| crystal | symmetry | case | theory | result |
|---|---|---|---|---|
| TlCu4Mg | #216 | - | hybrid DFT (HSE06) | electronic DOS in a window of about ±0.2 eV centered on the Fermi energy 0.381 states/eV per atom |
| PtCa2LaBa | #123 | - | PBEsol+SOC | electronic DOS in a window of about ±0.2 eV centered on the Fermi energy 0.829 states/eV per atom |
| TiPt2Se3Te3 | P3m1 | on the lattice of HfPt2Se3Te3 | DFT (r2SCAN) | electronic DOS in a window of about ±0.2 eV centered on the Fermi energy 0.253 states/eV per atom |
| gamma AlTi | - | -2% uniaxial strain along [001] | BEEF-vdW | electronic DOS in a window of about ±0.2 eV centered on the Fermi energy 0.922 states/eV per atom; Fermi velocity averaged over the Fermi surface 3.594 10⁵ m/s; strain-induced change in total energy 2.297 meV atom⁻¹; applied uniaxial stress (σ > 0 for tension) -2.070 GPa |
| SnVS2Se2 | #164 | +2% biaxial strain in the (0001) plane | LDA (VWN) | electronic DOS in a window of about ±0.2 eV centered on the Fermi energy 0.417 states/eV per atom; degree of spin polarisation around E_F 75.45 %; largest single-site spin moment (m_max) 1.188 μ_B |
| BiTi2 | #139 | - | MS0 | electronic DOS in a window of about ±0.2 eV centered on the Fermi energy 1.039 states/eV per atom |
| BS | Fm-3m | - | DFT (LDA) | electronic DOS in a window of about ±0.2 eV centered on the Fermi energy 0.292 states/eV per atom; Fermi velocity averaged over the Fermi surface 12.55 10⁵ m/s; energy difference ΔE with respect to the R3m phase 1077 meV atom⁻¹ |
| Nb2ZrC | #65 | - | HSEsol | electronic DOS in a window of about ±0.2 eV centered on the Fermi energy 0.391 states/eV per atom; Fermi velocity averaged over the Fermi surface 4.427 10⁵ m/s |
| Zn3Y | #221 | - | DFT (r2SCAN) | electronic DOS in a window of about ±0.2 eV centered on the Fermi energy 0.739 states/eV per atom; Fermi velocity averaged over the Fermi surface 5.376 10⁵ m/s; Drude ħω_p (rms average over x, y and z) 6.447 eV; product of resistivity and electron mean free path, averaged over directions 8.052 10⁻¹⁶ Ω m² |
| LuO3 | #63 | +2% biaxial strain in the (001) plane | optB88-vdW | electronic DOS in a window of about ±0.2 eV centered on the Fermi energy 1.089 states/eV per atom |
| RhIr7 | Fm-3m | - | BEEF-vdW | electronic DOS in a window of about ±0.2 eV centered on the Fermi energy 1.062 states/eV per atom; VRH shear modulus G 204.9 GPa; Young's modulus E in the Hill approximation 505.8 GPa; stiffness matrix element C11 535.6 GPa; stiffness matrix element C12 207.7 GPa; stiffness matrix element C44 237.9 GPa |
| Rh | #166 | - | r²SCAN-L | electronic DOS in a window of about ±0.2 eV centered on the Fermi energy 1.630 states/eV per atom; Fermi velocity averaged over the Fermi surface 3.796 10⁵ m/s; structural energy difference ΔE relative to the fcc phase 27.56 meV atom⁻¹ |